With r²SCAN+rVV10, we obtain for orthorhombic UCaO3 (space group Pnma) a net moment of 0.4 μB/atom. With r²SCANh, we obtain for triclinic NaSbSe2 (space group P-1) a theoretical least direct gap of 1.70 eV and a density of 4.71 g/cm³. Measurements on NaSbSe2 (Fm-3m) find a band gap of 1.3 eV (298 K, approximate). Measurements on NaSbSe2 (β, NaCl type, high-temperature modification, Fm-3m) find a density of 4.68 g/cm³ (directly measured, not X-ray density).